DFT results

[optB88-vdW] monoclinic Sc3HfZr2Ni6 in C2/m, biaxially strained by -1% in the (001) plane: electronic DOS in a window of about ±0.4 eV centered on the Fermi energy = 0.885 states/eV per atom
[GGA-PBEsol] tetragonal LaBiO2I2 in P4mm: reciprocal of the direction-averaged inverse hole effective mass = 0.667 m0, isotropic shear modulus μ (Hill approximation) = 17.52 GPa, aggregate Young's modulus Y (VRH) = 42.84 GPa, elastic constant C11 = 99.14 GPa, elastic constant C12 = 29.57 GPa
[r²SCAN] tetragonal Ta2Pd in P4/nmm: phonon-limited in-plane resistivity ρ_ab at 300 K = 19.03 μΩ-cm, phonon-induced electrical resistivity in the c direction at 300 K = 36.24 μΩ-cm, electron-phonon coupling strength λ = 0.605, electronic mean free path ℓ at 300 K = 4.900 nm
[GGA-PBEsol] Sn3Sb2Se6 in P-31m: elastic constant C33 = 87.07 GPa, elastic constant C44 = 27.56 GPa, ν_VRH = 0.309, polycrystalline longitudinal elastic wave velocity v_l = 3.396 km/s, speed of sound (shear waves, polycrystal) = 1.785 km/s, Debye temperature from elastic constants = 196.0 K